Simulation summary

compound, system, method, remark, "TS energy shift, covered minus clean surface, gas-referenced [eV]"
reaction TiCpCl3* + H* → TiCpCl2* + HCl* on Al-terminated γ-TiAl(110) precovered with 6.6 H per nm², 1.37 nm² cell, optB88-vdW//rev-vdW-DF2, "the same calculation in rev-vdW-DF2 missed its lab check on clean surfaces' barriers; the layer has a lower arrangement that the search missed; the path's real top is probably higher; only an estimate, as no saddle converged; it binds differently on the clean surface; the clean surface's value is doubtful", 0.06
surface reaction SiH3CH3* → CH3* + SiH3* over Si-terminated tetragonal MoSi2(112) pre-covered by 16.9 Si atoms per square nanometre, 1.24 nm² cell, RPBE//rev-vdW-DF2, "the layer has a lower arrangement that the search missed; the surface itself rearranges; counts from the reactant's rearranged layer; the top may be too high, as its layer is in a higher form than the reactant's; the clean surface was searched harder than the layer", 0.11
reaction Cu(dmap)2* → Cu(CH3N(CH3)CH2CH(CH2)O)(dmap)* + H* on Al-terminated θ-CuAl2(001) precovered with 15.9 Al per nm², "1.83 nm² cell, dmap: 1-dimethylamino-2-propoxide", r2SCAN+rVV10//rev-vdW-DF2, "the same calculation in rev-vdW-DF2 missed its lab check on clean surfaces' barriers; the surface itself rearranges; the clean surface was searched harder than the layer; only an estimate, as no saddle converged; it binds differently on the clean surface", 0.73
cleavage of Si2Cl6* into SiCl2SiCl3* and Cl* on CoSi(100) with Co/Si termination and 6.8 preadsorbed Cl per nm², 1.17 nm² cell, optB88-vdW//rev-vdW-DF2, the same calculation in rev-vdW-DF2 missed its lab check on clean surfaces' barriers; it binds differently on the clean surface, 3.43
surface reaction Mo((CH3)3CN)2(N(CH3)2)2* -> Mo((CH3)3CN)2(CH3NCH2)(N(CH3)2)* + H* on NH/Mo(321) at 9.0 NH per nm², 1.67 nm² cell, r2SCAN+rVV10//rev-vdW-DF2, "the same calculation in rev-vdW-DF2 missed its lab check on clean surfaces' barriers; the layer rearranges into a higher form than its reference, and a lower one may exist; the search may have missed a lower arrangement of the layer; the clean surface's value is doubtful", 3.22
dissociation of adsorbed SiHCl3 into adsorbed SiHCl2 and adsorbed Cl on the Si-terminated (011) surface of PtSi (b < a < c setting) precovered with 5.1 F per nm², 1.58 nm² cell, r2SCAN+rVV10//rev-vdW-DF2, the same calculation in rev-vdW-DF2 missed its lab check on clean surfaces' barriers; the clean surface's value is doubtful, 1.30
reaction Si2H6* → 2 SiH3* on Si-terminated IrSi(011) (axes b < a < c) precovered with 5.1 F per nm², 1.57 nm² cell, RPBE//rev-vdW-DF2, "only an estimate, as no saddle converged; the clean surface's value is doubtful; further bonds break past the saddle", -0.27
the reaction Ru(C2H5)Cp(CO)2* → Ru(C2H4)Cp(CO)2* + H* on Ru(10-15) precovered with 8.9 O per nm², 1.69 nm² cell, RPBE//rev-vdW-DF2, "the layer has a lower arrangement that the search missed; the layer rearranges into a higher form than its reference, and a lower one may exist; the search may have missed a lower arrangement of the layer; it binds differently on the clean surface; further bonds break past the saddle", 1.36
the reaction Si2Cl6* → SiCl2SiCl3* + Cl* on Si-terminated NbSi2(10-12) precovered with 3.9 CH3O per nm², 1.53 nm² cell, rev-vdW-DF2, "this method missed its lab check on clean surfaces' barriers; the layer rearranges into a higher form than its reference, and a lower one may exist; it binds differently on the clean surface", 0.04
reaction Ni(CH2CHCH2)(Cp)* + H* → Ni(CH2CHCH2)* + CpH* on Ni/Si-terminated NiSi(111) precovered with 2.6 H per nm², 1.16 nm² cell, RPBE//rev-vdW-DF2, "the layer rearranges into a higher form than its reference, and a lower one may exist; the clean surface's value is doubtful; the clean surface was searched harder than the layer; DFT didn't follow the whole path; it binds differently on the clean surface", 0.37
the reaction HI* → H* + I* on Si-terminated Mo3Si(110) precovered with 6.7 I per nm², 1.35 nm² cell, rev-vdW-DF2, this method missed its lab check on clean surfaces' barriers; it binds differently on the clean surface, 0.61
dissociation of Ti(CH3)Cl3* into Ti(CH3)Cl2* and Cl* on the Si-terminated C54 TiSi2(111) surface precovered with 5.9 I atoms/nm², 1.36 nm² cell, optB88-vdW//rev-vdW-DF2, the same calculation in rev-vdW-DF2 missed its lab check on clean surfaces' barriers; the layer has a lower arrangement that the search missed; it binds differently on the clean surface, 0.10